Simulation summary

| Formula | Symmetry | Case | Method | Result |
|---|---|---|---|---|
| K2Zn2O3 | P2_1/c, No. 14 | - | hybrid DFT (HSE06) | theoretical minimum direct band gap 3.10 eV; ρ 4.07 g/cm^3; decomposition energy (negative if stable) 2 meV atom⁻¹ |
| CaB2C2 | I4/mcm | (101) surface | HSE06, as a correction to r2SCAN+rVV10 | ionization energy (HSE06) 4.60 eV; HSE06 electron affinity 3.64 eV |
| AuGeTe | Pmn21 | - | r2SCAN+rVV10 | ΔE for the lowest-energy site swap of two unlike atoms 0.73 eV |
| RhSn8Ge7F48 | Fmmm, No. 69 | - | r2SCAN0 | volume per atom 18.0 Å^3/atom |
| Sm(CO3)(OH) | P212121 | - | DFT (r2SCAN) | volume per atom 10.5 Å^3/atom |
| Ca23ZnHf4O32 | Amm2, No. 38 | - | r2SCAN0 | volume per atom 14.2 Å^3/atom |
| YZr2S3 | Immm | - | DFT (r2SCAN) | volume per atom 19.1 Å^3/atom |
| Cs2UF7 | P21/c | (101) surface | r2SCAN+rVV10 | surface energy 0.23 J m⁻² |